Computed values

When the reaction H* + H* → H2(g) (recombinative desorption) at two neighbouring top atoms (Ge-H and Sn-H) on H/Ge(111) (cell cross-section 1.25 nm² parallel to the surface) is calculated with transition-state theory on r²SCAN+rVV10 (remark: this method missed its lab check on barriers), the log₁₀ of the first-order rate constant for barrier crossing at 300 °C, in s⁻¹ is 1.1, the log₁₀ of the first-order rate constant for barrier crossing at 400 °C, in s⁻¹ is 2.9 and the log₁₀ of the first-order rate constant for barrier crossing at 500 °C, in s⁻¹ is 4.2.
When CCHCH2CCCHCHC(ads) → CCH2CHC(ads) + CCHCHC(ads) on O-covered Rh(211), initial O coverage 5.6 atoms nm⁻² (1.07 nm² of surface per periodic cell) is calculated with optB88-vdW//rev-vdW-DF2 (remark: the same calculation in rev-vdW-DF2 missed its lab check on clean surfaces' barriers; the barrier may be too high, as the path starts above the reactants' lowest state; the saddle has no imaginary mode on a rigid slab; the surface itself rearranges; the layer rearranges into a higher form than its reference, and a lower one may exist; the search may have missed a lower arrangement of the layer), the TS energy shift, covered minus clean surface, gas-referenced is 1.18 eV.
When interstitial H near the interface of Al2O3 on In-terminated InP(001) (4.4 Å into the amorphous Al2O3 from interface 1, the upper cation-terminated (001) face of InP against Al2O3, bonded to 1 O at charge +1, bonded to 2 Al at charge -1) is calculated with HISS (remark: one site in one model; one charge is only metastable; its depth differs with its charge; the same calculation in HSE06 missed its lab check), the (+1/0) charge transition level above the VBM of InP is 4.61 eV and the (+1/-1) charge transition level above the VBM of InP is 2.73 eV.
When an ordered monolayer of the phosphonic acid C8H19O3P (R-PO(OH)2 → RPO3H* + H*, R = octyl, H* on a surface anion) on uncoated MgO(100) substrate (molecules packed at 4.55 per nm², 2 to a cell) is calculated with rev-vdW-DF2 (remark: not checked against measurements; protons moved, so the layer isn't quite the equation's product; the molecules pull a cation off the surface, and may etch it), the grafting energy per molecule from the vapour onto the ungrafted surface (favourable when negative) is -3.15 eV and the energy change per unit area on reaction of the gas with the uncoated surface (negative if energy is released) is -14.3 eV/nm².
When MeOH adsorbed on 4H-SiC(000-1), with one H on each top C atom (not dissociated, surface concentration 1.02E14 cm-2) is calculated with RPBE-D3//r²SCAN+rVV10 (remark: not checked against measurements), the adsorption energy E_ads (negative = exothermic) is -0.28 eV.
When a-Ga-Zn-O (Ga:Zn = 1:1) containing an F_i defect (average over sites, Fermi energy at the conduction band bottom, with respect to ½F2) is calculated with HSE06 (relaxed in HSE06) (remark: a learned potential made the glass; not checked against measurements), the defect formation energy E^f[X^q] for q = -1 is -3.67 eV.
When a C atom (bonded to H and 2 C; one of 3 alike) of intact adsorbed pyridine on amorphous Ta2O5 with 4.7 OH per nm² (coverage 0.79 per nm²) is calculated with r²SCAN ΔSCF on r²SCAN+rVV10 geometries (remark: its lab check passed, but had no case like this; one small patch, and a learned potential made the glass; the surface is metastable, as it has a lower form), the C 1s BE (vs. E_vac of the adsorbate-free surface, one-point calibration to experiment) is 289.98 eV.
When C on O's site with added H near the interface of amorphous SiO2 on amorphous InGaZnO4 (1.2 Å into the amorphous SiO2 from interface 1) is calculated with DFT-r2SCAN (remark: one site in one model; includes a wider rearrangement of the stack; an unsure charge correction; the passivant doesn't stay bonded at the defect; not checked against measurements), the energy of reaction for passivation, atoms referenced to H2 molecules, Fermi energy at midgap of a-InGaZnO4 (negative = exothermic) is -0.93 eV.
We ran PBEsol on r²SCAN+rVV10 geometries on a zero-bias MIM junction of FE Hf0.5Zr0.5O2(111) (Pca2_1) with Ru(0001) on both sides (6 cation planes thick, ordered alloy, hcp Ru strained to fit the film, abrupt single-domain model, polarization counted from cubic fluorite, with Mg in place of all the outermost cations and 1 O removed for each outermost cation at its top interface, polarized toward the top interface) (remark: not checked against measurements) and found that its change in electron barrier height at the top interface relative to the stoichiometric interface is 0.25 eV.
We ran DFT-HSE06 on Ga on Hf's site next to Ta on Hf's site in HfZrO4 (Pc) (an ordered alloy, in its lowest form at each charge) (remark: not checked against measurements) and found that its relaxation volume in charge state -1 with the Fermi level at the valence band maximum is -1.7 Å3 and its V_rel (q = -1, E_F = CBM) is -3.4 Å3.
When a Si dangling bond (backed by three Si, a centre of the Pb family) near the interface of SiO2/Si0.75Ge0.25(110) strained to Si (0.9 Å into the Si0.75Ge0.25 from interface 1, total charge 0, reaction: Si-H → bare Si + H on a nearby anion) is calculated with DFT-r2SCAN (remark: one path at one site in one model; the end is hardly a minimum; only H's modes are counted, with one too many at the saddle; the same calculation in HSE06 missed its lab check), the zero-point energy correction to the forward activation energy, with hydrogen is -0.012 eV, the zero-point vibrational energy (ZPVE) correction to the forward barrier height, deuterium case is -0.008 eV, the zero-point energy correction to the reverse barrier for hydrogen is -0.041 eV, the change in reverse barrier height due to zero-point energy, D case is -0.029 eV, the change in reaction energy due to zero-point energy, for hydrogen is 0.029 eV and the ZPE correction to ΔE_rxn with D in place of H is 0.021 eV.
We ran LAK on r²SCAN geometries on an O atom (bonded to 1 Ga and 3 Zn; 3.22 Å from the defect) at an O vacancy (charge 0; the missing O was bonded to 1 Ga and 3 Zn; nearest metals Zn at 1.5 Å, Ga at 1.7 Å, Zn at 2.2 Å, Zn at 2.2 Å and Zn at 3.3 Å) in a-GaZnO (Ga:Zn = 1:2) (remark: such values missed their lab check; a learned potential made the glass; the sign means little, as η is near 1) and found that its C_Q (e²qQ/h) of ¹⁷O is 3.63 MHz.
We ran rev-vdW-DF2 on the reaction CoH(PF3)* → CoH* + PF3* on Co/Si-terminated CoSi2(110) (remark: this method puts whole depositions too far uphill) and found that its reaction energy for separately adsorbed reactants and products is -0.75 eV.
When the first intermediate in the aqueous cleavage of the Si-O bond of Si(OSi(OH)3)F2-OSi(OH)3 (a cluster model of SiO2) by acid hydrolysis with H3O⁺ (3 further explicit waters, etchant at 1 mol/L, associative path; at this point: adduct) is calculated with B3LYP-D4/C-PCM, the Si–O distance to the leaving group is 1.635 Å.
We ran DFT-r2SCAN on a Si vacancy near the interface of HfO2/SiO2 on Si(001) (3.0 Å into the Si from interface 1, the upper (001) face of Si against SiO2, at a site bonded to 4 Si) (remark: one site in one model; shallow levels aren't counted; a nearby site is lower; a lower state of another sort isn't counted) and found that its preferred charge state for a Fermi level at the Si valence-band edge is 1 e and its stable charge state at the Si CBM is -2 e.
When the aqueous reaction Zr(OSiH3)2(OH)-OSiH3 + H3PO4 (Zr–O cleavage, Zr silicate cluster model) (3 additional explicit waters, etchant concentration 1 mol/L, via initial coordination of the entering group to the metal) is calculated with r²SCAN-D4/SMD//B3LYP-D4 (remark: this method missed its lab check; the metal has fewer neighbors than in many solids, so may react far more easily than its film; the metal may hold too few waters; ωB97M-V's barriers on metals are below measured ones; forms with a further bridge, which can be much lower, were left out), the ΔG‡ at 25 °C (maximum rise in G from the reactants or any prior minimum) is 55.0 kJ mol⁻¹ and the lg(k/s⁻¹) per bond from Eyring theory at 25 °C and c(etchant) = 1 mol/L is 3.2.
When the gas-phase dissociative electron attachment e⁻ + MnCp(CO)(PF3) → MnCp(PF3)⁻ + CO is calculated with PBE0-D3(BJ)//ωB97X-D3(BJ) (remark: not checked against measurements; a ground state's spin is unsure), the 0 K thermochemical limit for the reaction is 0.26 eV.
When a surface Si atom (bonded to 3 Si, and to N of the adsorbate; 0.4 Å below the adsorbate-free surface's top heavy atom) beside reacted SiH2(NEt2)2 (split into C4H12NSi (on Si) and C4H10N (on Si)) on clean (100) surface of silicon with p(2×2) ordering of buckled dimers (coverage = 0.42/nm2) is calculated with r²SCAN on r²SCAN+rVV10 geometries (remark: other products may be lower), the Si Bader charge (ground state) is 0.27 e and the Bader charge of Si with the core hole (hole charge included) is -0.60 e.
When an added Bi atom in a-SiN:H (H content 20 at.%) (defect charge -1, E_F at mid-gap, mean over cells (lowest-energy site in each)) is calculated with r²SCAN+rVV10 on r²SCAN geometries (remark: not checked against measurements; the glass is a bond-switching model; the guest binds to a flaw of the glass in some cells), the dissolution energy relative to bulk Bi is 1.88 eV and the E_sol (ref. free Bi atom) is -0.67 eV.
We ran TASK on Si_Al point defect close to the interface of amorphous Al2O3 on amorphous SiO2 (d = 0.1 Å from interface 2 into a-Al2O3, local coordination 4 × O) (remark: one site in one model; shallow levels aren't counted; includes a wider rearrangement of the stack) and found that its stable charge state at the VBM of amorphous Al2O3 is 1 e and its q(E_F = E_CBM), a-Al2O3 is -1 e.
We ran ωB97M-V on a saddle from the learned potential OrbMol-v2 on gas-phase ligand exchange between Ta(CH3)3Cl2 and Zn(C2H5)2 to form Ta(C2H5)(CH3)2Cl2 and Zn(C2H5)(CH3) (remark: not checked against measurements; DFT didn't confirm this saddle) and found that its relative electronic energy of the singlet TS for step 1 of 2 (separated reactants taken as zero) is 18.2 kJ mol⁻¹.
When an O atom (bonded to C, and to Ti of the surface) of intact adsorbed MeCHO on surface-hydroxylated anatase TiO2(001) (4.7 OH_t/nm²) (coverage = 0.78/nm2) is calculated with r²SCAN ΔSCF on r²SCAN+rVV10 geometries (remark: the real surface's full reconstruction is left out; at best metastable, as a reacted form is lower), the initial-state component of the O 1s binding energy shift with respect to the substrate line is 1.04 eV.
When a C atom (in a molecule with no bond to the surface; bonded to H, 2 C and Ru; C-C 1.43 to 1.52 Å, C-Ru 2.18 Å; one of 4 alike) of intact adsorbed (benzene)(1,3-cyclohexadiene)ruthenium on SiO2 (amorphous, 4.1 surface OH per nm²) (coverage = 0.69/nm2) is calculated with r²SCAN ΔSCF on r²SCAN+rVV10 geometries (remark: not checked against measurements; one small patch, and a learned potential made the glass; the surface is metastable, as it has a lower form), the core-level C 1s binding-energy shift (relative to C bonded to H, 2 C and Ru in gaseous Ru(C6H6)(chd), a mean over 4 such atoms) is -0.14 eV, the initial-state part of the C 1s shift (relative to C bonded to H, 2 C and Ru in gaseous Ru(C6H6)(chd), a mean over 4 such atoms) is 0.53 eV and the final-state (screening) part of the C 1s shift (relative to C bonded to H, 2 C and Ru in gaseous Ru(C6H6)(chd), a mean over 4 such atoms) is -0.67 eV.
We ran rev-vdW-DF2 on O loss from MoO2(acac)2* to give MoO(acac)2*, with O left adsorbed, on Mo(110) already covered by 4.6 adsorbed H per nm² (1.75 nm² cell, acac: acetylacetonate) (remark: this method missed its lab check on clean surfaces' barriers; it binds differently on the clean surface) and found that its TS energy shift, covered minus clean surface, gas-referenced is 0.10 eV.